DFT results

At the GFN1-xTB (tight binding) level, Pb5TeSe4 (space group No. 2) shows a volume of 27 Å³ per atom.
At the DFT-r2SCAN level, TiW5Cu2 (space group P-4m2) shows a lattice constant a of 4.933 Å, a lattice constant c of 4.886 Å, a density of 15.28 g/cm³, a mean distance to the nearest neighbour of 2.524 Å and a mean distance from Cu to its 12 nearest neighbours of 2.750 Å.
According to DFT-PBEsol, the (100) surface plane of KTlS (space group No. 11) (5.6 Å film) has a theoretical smallest direct gap of 1.681 eV.
At the DFT-HSE06 level, the (100) surface plane of Cs2AuMnBr6 (space group No. 139) (11.6 Å film) shows an electron affinity of 5.4 eV.
According to PBEsol+DMFT, the Pt_Fe defect in MnZnFe4O8 (space group No. 216) (1 in 8) has a largest lasting moment of a d shell in the paramagnet of 4.804 μB and a largest instantaneous moment of a d shell of 4.824 μB.
At the DFT-PBEsol level, the V_Cu[0] defect (14-fold site) in SrCu12 (space group No. 12) (26-atom cell) shows a density of states within about 0.4 eV of the Fermi level of 0.324 states/eV per atom.
At the DFT-HSE06 level, the (0001) surface plane of tin sesquiselenide (space group No. 167) (9.7 Å film) shows a work function of 4.8 eV.
At the HISS level, YAgOSe (space group No. 166) shows a theoretical smallest direct gap of 2.050 eV and a hole mass (harmonic mean over directions) of 0.728 m_e.
At the DFT-r2SCAN level, MnIr3Al2 (space group P-3m1) shows a formation energy of -0.9 eV per atom.
According to DFT-r2SCAN, cubic perovskite strontium stannate has a longitudinal speed of sound in a polycrystal of 6.923 km/s, a transverse speed of sound in a polycrystal of 4.007 km/s and an elastic Debye temperature of 556.8 K.
According to LAK, Ta3NbSe3S3 (space group No. 6) (remark: doubtful: it includes the strain energy of another functional's geometry) has an energy of mixing from Nb4Se3S3 and Ta4Se3S3 in the Pm structure of -12.06 meV/atom.
According to DFT-r2SCAN, a neutral H interstitial in Cu7P (space group Fm-3m) (32-atom cell) has a density of states within about 0.4 eV of the Fermi level of 0.270 states/eV per atom.
According to BEEF-vdW, NiCuSn2 (space group No. 164) has a density of states within about 0.4 eV of the Fermi level of 0.407 states/eV per atom.
At the DFT-PBEsol level, the V_O[0] defect (site 2 of 4) in silver(II) sulfate (space group No. 2) (36-atom cell, from the pure elements) shows a formation energy of 1.9 eV.
According to DFT-HSE06, potassium dichloroiodate (space group No. 194) has a theoretical widest gap near the Fermi level of 3.197 eV and a theoretical gap between filled and empty levels of 3.197 eV.
At the HISS level, the (100) surface of CaRuSn (space group P4/nmm) (13.5 Å film) shows a theoretical band gap of 0.0 eV.
At the v2-sregTM level, BaRh2Sb (space group R-3m) shows a theoretical band gap of 0.0 eV.
At the DFT-PBEsol level, IrCu3 (space group No. 129) shows a bulk modulus of 201 GPa.
According to DFT-PBEsol, TaNi2Zn (space group No. 123) has a bulk modulus of 195 GPa.
At the DFT (LDA) level, NiCu3Al (space group No. 8) shows a net magnetic moment of 0.0 μB per atom.
According to MS-B86bl, Rh5GaS8 (space group No. 119) has a density of states within about 0.4 eV of the Fermi level of 0.581 states/eV per atom.
At the rev-vdW-DF2 level, Nb6FeSn (space group No. 200) shows a density of states within about 0.4 eV of the Fermi level of 1.054 states/eV per atom.
At the r2SCAN+rVV10 level, In substituting for Bi in Ti6ZnBi (space group Pm-3) (1 in 4) shows a density of states within about 0.4 eV of the Fermi level of 1.279 states/eV per atom.
According to DFT-HSE06, HfAgZn (space group No. 187) has a density of states within about 0.2 eV of the Fermi level of 0.455 states/eV per atom and a mean Fermi velocity of 5.769 10⁵ m/s.
At the DFT-HSE06 level, the (100) surface plane of Zn2Cr3O8 (space group No. 12) (4.7 Å film) (remark: doubtful: it includes the strain energy of another functional's geometry) shows a surface energy of 0.6 J/m².
According to DFT (LDA), Ag2Zn4AlGaSe8 (space group No. 38) (remark: doubtful: it includes the strain energy of another functional's geometry) has a formation energy of -0.5 eV per atom.
At the MACE-MPA-0 (machine-learned potential) level, a neutral Ba vacancy (next to 3 N) in Ba6PN2 (space group P-1) (36-atom cell, from the pure elements) (remark: doubtful: it relaxed to a cell whose proportions differ from the given one's by over 8%) shows a formation energy of 0.8 eV.
According to DFT-r2SCAN, a neutral Cs interstitial in Cs2NaInBr6 (space group Fm-3m) (30-atom cell, from the pure elements) has a formation energy of 0.1 eV.
At the optB88-vdW level, the S_Se[0] defect in Zn4S2SeTe (space group No. 82) (32-atom cell, from the pure elements) (remark: doubtful: it includes the strain energy of another functional's geometry) shows a formation energy of -0.6 eV.
According to HSEsol, the V_Ni[0] defect in TaNi (space group No. 123) (32-atom cell) has a density of states within about 0.4 eV of the Fermi level of 0.733 states/eV per atom.
At the WC level, the (010) surface plane of Ba2SrWO6 (space group No. 12) (9.0 Å film) shows an ionization potential of 4.9 eV.
At the DFT-r2SCAN level, the Hf_Y defect (15-fold site) in Y5As3 (space group No. 193) (1 in 20) shows a density of states within about 0.4 eV of the Fermi level of 0.638 states/eV per atom.